Simulation summary

Task: estimate the r2SCAN result for Pb3InAu2 [P-4m2].
Answer: r2SCAN logarithmically averaged phonon energy ħω_log 4.8 meV, defect-free London length λL with the r2SCAN functional 42 nm, ξ0 (clean limit, r2SCAN) 291 nm, r2SCAN superconducting gap anisotropy on the Fermi surface 12 % and λ⟨ω²⟩ (r2SCAN) 38 meV²

Task: estimate the r2SCAN result for PtBaSi3 [I4mm].
Answer: r2SCAN logarithmically averaged phonon energy ħω_log 21.2 meV, defect-free London length λL with the r2SCAN functional 52 nm, ξ0 (clean limit, r2SCAN) 287 nm, r2SCAN superconducting gap anisotropy on the Fermi surface 48 % and λ⟨ω²⟩ (r2SCAN) 356 meV²

Q: What does r2SCAN give for Pt5CeSi [P4/mmm]?
A: The r2SCAN logarithmically averaged phonon energy ħω_log is 12.9 meV and the λ⟨ω²⟩ is 59 meV².

Q: What does r2SCAN give for TiZrN2 [R-3m]?
A: The r2SCAN logarithmically averaged phonon energy ħω_log is 29.7 meV, the λL (clean limit) is 36 nm, the ξ0 (clean limit, r2SCAN) is 43 nm, the r2SCAN superconducting gap anisotropy on the Fermi surface is 39 % and the λ⟨ω²⟩ (r2SCAN) is 1183 meV².

Task: estimate the r2SCAN result for InIrRuTi [P42/mmc].
Answer: r2SCAN logarithmically averaged phonon energy ħω_log 13.4 meV and λ⟨ω²⟩ 47 meV²

Task: estimate the r2SCAN result for Heusler MgNi2In [Fm-3m].
Answer: r2SCAN logarithmically averaged phonon energy ħω_log 12.7 meV and λ⟨ω²⟩ 65 meV²

Task: estimate the r2SCAN result for GaZnPt6 [Fm-3m].
Answer: r2SCAN logarithmically averaged phonon energy ħω_log 8.6 meV, defect-free London length λL with the r2SCAN functional 49 nm, ξ0 (clean limit, r2SCAN) 159 nm, r2SCAN superconducting gap anisotropy on the Fermi surface 31 %, λ⟨ω²⟩ (r2SCAN) 82 meV² and Bc(0 K) 33 mT

Q: What does r2SCAN give for Ru4LaKP4 [P4/mmm]?
A: The r2SCAN logarithmically averaged phonon energy ħω_log is 14.9 meV and the λ⟨ω²⟩ (r2SCAN) is 188 meV².